Computed values

trigonal ScInAlN3 (P3m1, trigonal), (11-20) slab, 9.4 Å film by PBE => EA 4.13 eV